DFT results

carbon (C) (Fd-3m, No. 227), Be_{C}-H_{i} associate, charge 0, spin 1/2, about Cs symmetry, nucleus: C with 3 C at 1.50 to 1.52 Å and 1 Be at 1.58 Å, 2.74 Å from the atom with the most spin, mean of 2 alike by DFT-HSE06 (remark: probably depends on the cell's size) → isotropic ¹³C hyperfine coupling a 6.02 MHz, axial ¹³C hyperfine coupling b (A∥ = a + 2b) 5.72 MHz, net spin on the atom (in its Voronoi cell) 0.039 electrons, net s spin on the atom (in its PAW sphere) 0.002 electrons, net p spin on the atom (in its PAW sphere) 0.029 electrons